crystal & symmetry & case & theory & result \\
\hline
BaScB2O6 & R-3 & substitutional Si on the B site (Si_B), site fraction 1/8 & r2SCAN+D3(BJ)-ATM & DOS near EF (about ±0.4 eV) 0.396 states/eV per atom \\
Pd2Au3In3 & P31m & Ag substituting for Au, 1 in 9 & r2SCAN+SOC & DOS near EF (about ±0.4 eV) 0.231 states/eV per atom \\
RuNi6Zn & P4/mmm & neutral Ni monovacancy (V_Ni) (next to 8 Ni, 2 Ru and 2 Zn), periodic cell with 32 atoms & PBEsol & DOS near EF (about ±0.4 eV) 1.410 states/eV per atom; spin polarisation of the electronic states near the Fermi level -0.86 %; net μ_spin per cell 1.199 μ_B; maximum local spin moment 0.123 μ_B \\
Mo3Rh5 & Amm2 & neutral Rh monovacancy (V_Rh) (site 2 of 3), periodic cell with 32 atoms & HSE06 & DOS near EF (about ±0.4 eV) 0.609 states/eV per atom \\
Nb4AlSiC2 & P-6m2 & - & PBEsol & DOS near EF (about ±0.4 eV) 0.384 states/eV per atom \\
Sr3FeN3 & P63/m & Ba substituting for Sr, 1 in 12 & PBEsol & DOS near EF (about ±0.4 eV) 0.351 states/eV per atom; net μ_spin per cell 0.026 μ_B; maximum local spin moment 1.442 μ_B \\
WMo2SnS8 & P3m1 & neutral S monovacancy (V_S) (site 2 of 8), periodic cell with 36 atoms & HSE06 & DOS near EF (about ±0.4 eV) 0.073 states/eV per atom \\
CoCu & P3m1 & - & r2SCAN & DOS near EF (about ±0.4 eV) 0.583 states/eV per atom; spin polarisation of the electronic states near the Fermi level -51.95 %; maximum local spin moment 1.843 μ_B \\
Sr2RhGa & R3m & substitutional Sn on the Ga site (Sn_Ga), site fraction 1/7 & HSE06 & DOS near EF (about ±0.4 eV) 0.637 states/eV per atom \\
L12 titanium trialuminide & Pm-3m & substitutional Au on the Al site (Au_Al), site fraction 1/24 & HSE06 & DOS near EF (about ±0.4 eV) 0.399 states/eV per atom \\
MnPtNi2N & P4/mmm & substitutional Cr on the Mn site (Cr_Mn), site fraction 1/8 & r2SCAN & DOS near EF (about ±0.4 eV) 0.754 states/eV per atom; spin polarisation of the electronic states near the Fermi level -17.21 %; maximum local spin moment 3.338 μ_B \\
V3Ta2NbC6 & P4mm & - & optPBE-vdW & DOS near EF (about ±0.4 eV) 0.488 states/eV per atom \\
Pt2GeSi2 & P-1 & - & HSEsol & DOS near EF (about ±0.4 eV) 0.252 states/eV per atom \\
CaPtAs & P-6m2 & Sr substituting for Ca, 25% Sr & TPSS & DOS near EF (about ±0.4 eV) 0.462 states/eV per atom \\
Ta4Nb3C7 & R-3m & substitutional Ti on the Ta site (Ti_Ta) (site 1 of 2), 8.33% Ti substitution & r2SCAN+SOC & DOS near EF (about ±0.4 eV) 0.319 states/eV per atom \\
La2Au6Al & P-3m1 & - & HSE06 & DOS near EF (about ±0.4 eV) 0.389 states/eV per atom \\
V2Ir3Zn & P4/mmm & substitutional Al on the Zn site (Al_Zn), site fraction 1/4 & PBEsol & DOS near EF (about ±0.4 eV) 0.826 states/eV per atom \\
Ta3MoVSe10 & R3m & neutral Se monovacancy (v_Se) (site 2 of 10), periodic cell with 45 atoms & LDA & DOS near EF (about ±0.4 eV) 0.575 states/eV per atom; spin polarisation of the electronic states near the Fermi level 4.00 %; net μ_spin per cell 1.468 μ_B; maximum local spin moment 0.537 μ_B \\
Nb3B4 & C2/m & substitutional Cd on the Nb site (Cd_Nb) (7-fold site), site fraction 1/15 & r2SCAN+SOC & DOS near EF (about ±0.4 eV) 0.247 states/eV per atom \\
Mo3VSe8 & P-6m2 & neutral Se monovacancy (v_Se) (site 4 of 4), periodic cell with 36 atoms & rVV10 & DOS near EF (about ±0.4 eV) 0.230 states/eV per atom; spin polarisation of the electronic states near the Fermi level -20.47 %; net μ_spin per cell 2.733 μ_B; maximum local spin moment 0.902 μ_B \\
HfNi2Si2 & I4/mmm & - & r2SCAN & DOS near EF (about ±0.4 eV) 0.537 states/eV per atom \\
Ni2CuSn & P4/mmm & neutral Cu-on-Sn antisite defect (Cu_Sn), periodic cell with 32 atoms & PBEsol & DOS near EF (about ±0.4 eV) 0.497 states/eV per atom \\
ordered TaSnS3.5Se0.5 & P3m1 & neutral S-on-Sn antisite defect (S_Sn) (site 2 of 2), periodic cell with 48 atoms & rVV10 & DOS near EF (about ±0.4 eV) 0.341 states/eV per atom \\
CaRhFeP2 & F222 & - & PBEsol & DOS near EF (about ±0.4 eV) 0.541 states/eV per atom \\